DFT results

Formula, Symmetry, Case, Functional, Remark, Result, experiment
InGa2Al3N6, P3m1, "S substituting for N (site 6 of 6), 1 in 18", PBEsol, doubtful, total spin moment per cell 0.124 Bohr magnetons; maximum local spin moment 0.011 Bohr magnetons, -
zinc-blende GaAs, -, "(110)-oriented surface, slab thickness = 6.0 Å", HSE06, -, ionisation energy 5.39 eV, "ionisation energy 5.56 eV (single crystal, (110) face, cleaved surface, photoelectric yield)"
Fe3Ge, P63/mmc, -, LDA, -, a 4.955 Å; cell parameter along the c axis 4.037 Å; volumetric mass density 9.292 g/cc; mean nearest-neighbour distance 2.453 Å; minimum nearest-neighbour distance 2.445 Å, "a = 5.19, c = 4.22 Å (hexagonal D0_19 (ε))"
wurtzite InSb, P63mc, "(10-10) surface, 8.0 Å film", PBEsol, -, calculated E_gap 0.66 eV, "bulk InSb (zincblende, F-43m): band gap 0.17 eV (300 K)"
CoPtO2, "R-3m, no. 166", "(11-20)-oriented surface, slab thickness = 7.1 Å", r²SCAN+rVV10, doubtful: it includes the strain energy of another functional's geometry, E_surf 2.25 J m⁻², -
B2TaNbO8, "I-4m2, no. 119", -, PBE, -, average volume per atom 9.1 Å³/atom, -
Mg3Sc, Pm-3m, "(111) surface, 10.3 Å film", revPBE, doubtful: it includes the strain energy of another functional's geometry, E_surf 0.81 J m⁻², -
Ca3BN3, "P4/mmm, no. 123", "neutral missing N atom (VN) (5-fold site), supercell size: 28 atoms", r2SCAN, -, maximum local spin moment 0.092 Bohr magnetons, -
TaSiC2, "P3m1, no. 156", -, PBE, -, N(E) within ~0.4 eV of E_F 0.407 states/eV per atom, -
NiPtGe2, "Pmc21, no. 26", "(010)-oriented surface, slab thickness = 6.0 Å", PBE, -, calculated E_gap 0.00 eV, -
Si2CGe, "P3m1, no. 156", -, PBEsol, -, N(E) within ~0.4 eV of E_F 0.228 states/eV per atom, -
SnPd2Ge, "Pmn21, no. 31", -, SevenNet-0 (machine-learned potential), -, G_H 16.29 GPa; Hill Young's modulus E_H 46.44 GPa; ν_VRH 0.425; longitudinal sound speed in the polycrystalline material 3.701 km s⁻¹; shear sound speed (polycrystalline) 1.333 km s⁻¹; Debye temperature from elastic constants 171.1 K, -
NiFe3S4, -, 2D slab, r2SCAN, doubtful: it includes the strain energy of another functional's geometry, E_mix (reference: FeS and NiS sheets of the same type) -27.72 meV atom⁻¹, -
YScN2, -, "(100) film, about 8 Å thick ({110} on the underlying cubic axes), with La for the outermost Y", HSE06, -, electron affinity (EA) 2.26 eV, -
Mn2SrP2, "P-3m1, no. 164", "(11-20)-oriented surface, slab thickness = 5.7 Å", r2SCAN, -, work function 3.02 eV, -
Ti5TaC4Si2, "P3m1, no. 156", "Ga-for-Si substitution (GaSi) (12-fold site), with 25% gallium", PBE, -, N(E) within ~0.4 eV of E_F 0.315 states/eV per atom, -
Al2PAs, "R3m, no. 160", "(11-20)-oriented surface, slab thickness = 11.9 Å", PBE, -, electron affinity (EA) 4.36 eV, -
Ni2CoFe2, "Imm2, no. 44", -, EAM (force field), -, average volume per atom 11.2 Å³/atom, -
Zr2CN, P4/mmm, -, PBE, -, N(E) within ~0.4 eV of E_F 0.260 states/eV per atom; ΔE_mix vs. Fm-3m ZrN and Fm-3m ZrC -47.67 meV atom⁻¹, -
GeSi5, "P2/m, no. 10", "neutral Si on the Ge site (SiGe), 24-atom host supercell, Si-rich regime", PBEsol, doubtful: it includes the strain energy of another functional's geometry, formation enthalpy 0.10 eV, -
Sc3InAlN5, R3m, "neutral Sc vacancy (site 3 of 3), 30-atom cell, from the pure elements", r2SCAN, doubtful: it includes the strain energy of another functional's geometry, formation enthalpy 9.83 eV, -
Ga3AlP4, P-4m2, "Si substituting for P (next to 4 Ga), 1 in 16", r²SCAN+D3(BJ), -, substitutional energy 2.06 eV, -
CeY2H9, "P-3m1, no. 164", "neutral missing Y atom (VY), supercell size: 36 atoms", PBEsol, doubtful, N(E) within ~0.4 eV of E_F 0.216 states/eV per atom; spin polarisation near the Fermi level 33.58 %; total spin moment per cell 0.564 Bohr magnetons, -
Sn4S7Se, "Cm, no. 8", -, PBE+D3, -, calculated min. direct gap 1.132 eV, -
WMo, Cmmm, "(010) surface, 18.0 Å film", PBE, -, work function 4.69 eV, -
Ni2GeSi, P21/m, "(010) surface, 6.7 Å film", LDA, doubtful: it includes the strain energy of another functional's geometry, E_surf 2.06 J m⁻², -
rutile MnF2, "P42/mnm, no. 136", -, HSE06, -, calculated widest gap in the density of states around E_F 4.888 eV; calculated electronic gap between occupied and empty levels 4.888 eV; maximum local spin moment 4.632 Bohr magnetons, "band gap 9.0 eV (rutile), ordered moment 5 μB (rutile, for Mn)"
TiSi, "Cmmm, no. 65", "(010)-oriented surface, slab thickness = 16.5 Å", PW91, -, N(E) within ~0.2 eV of E_F 0.637 states/eV per atom, -
bcc Fe, -, "(001)-oriented surface, slab thickness = 8.5 Å", r2SCAN, -, net spin moment 2.85 μ_B/atom, -
Os2CsO6, "I41/amd, no. 141", -, PW91, -, N(E) within ~0.4 eV of E_F 0.601 states/eV per atom, -
rock-salt MgO, -, "neutral missing Mg atom (VMg), 32-atom host supercell, Mg-rich regime", PBE, -, formation enthalpy 8.21 eV, -
MoN, "P63/mmc, no. 194", "neutral missing Mo atom (VMo) (site 1 of 2), 32-atom host supercell, Mo-rich regime", LDA, doubtful: it includes the strain energy of another functional's geometry, formation enthalpy 1.86 eV, -